Computed values

NbCoNi14Cu14H16(001) (P4) by RPBE => RPBE adsorption energy of H -0.10 eV
Lu9Zr10N20 (R-3m) by DFT-r2SCAN => atomic volume 13 A^3/atom
BiPtTe (P213) by DFT-r2SCAN => G 37 GPa, tensile modulus 99 GPa
Mg2AlGe2P5 (C2221) by derived from HSE06, and from the study of doping limits (r²SCAN, against HSE06's band edges) => energy difference between the n-type and p-type doping limits 0.53 eV
Cd6Te5S(11-20) (P31m) by r²SCAN+rVV10 => E_surf 0.3 J/m^2
Co2TaGe (I4/mmm) by DFT-r2SCAN => net spin moment 0.0 μB/atom
Cu7Ga8Se16 (P-4) by r²SCAN+rVV10 => formation energy per atom -0.6 eV/atom
ZnBe3Se4 (P-43m) by r²SCANh => calculated band-gap energy 3.7 eV
CrS2 (P-3m1) by r²SCAN+rVV10 => formation energy per atom -0.8 eV/atom
Bi2Mg4O9 (P-3c1) by DFT-r2SCAN => mass density 6.23 g/cc, cohesive energy 4.46 eV/atom
SmCoGe2(013) (Immm), no spin by DFT-r2SCAN => E_surf 1.4 J/m^2
RbZrAsSe (R3m) by DFT-HSE06 => calculated band-gap energy 1.0 eV
LaCu2Al10(111) (Fmmm) by DFT-r2SCAN => E_surf 1.0 J/m^2
BiNbO5 (P-1) by DFT-r2SCAN => mass density 7.10 g/cc, cohesive energy 5.09 eV/atom
KZr30Ge8N10Te4 (P2/m) by DFT-r2SCAN => atomic volume 19 A^3/atom
ThRh2Ge2(104) (I4/mmm) by DFT-r2SCAN => E_surf 1.2 J/m^2